DFT results

Task: estimate the r2SCAN meta-GGA result for Ga2SiS (space group I-42d) (temperature: 300).
Answer: κ$_L$ along the highest-κ direction at 300 K (r2SCAN, BTE) 13.84 W/(m K), average lattice thermal conductivity κ$_L$ at 300 K without isotope scattering (Boltzmann transport equation, r2SCAN) 13.26 W/(m K), τ$_{4ph}$⁻¹/τ$_{tot}$⁻¹ for heat-carrying modes (r2SCAN-BTE, T = 300 K) 8.9 %, mean free path above which phonons carry half of the heat at 300 K (Boltzmann transport, r²SCAN) 186.2 nm, phononic thermal conductivity κ$_{ph}$ parallel to the crystallographic a axis at 300 K from the BTE at the r2SCAN level 12.69 W/(m K) and BTE-calculated b-direction phonon thermal conductivity κ$_{ph}$ at 300 K in r2SCAN 12.69 W/(m K)

Task: estimate the optB88-vdW result for cubic perovskite RbBiO3 (space group Pm-3m).
Answer: total magnetic moment per atom 0.00 μ_B/atom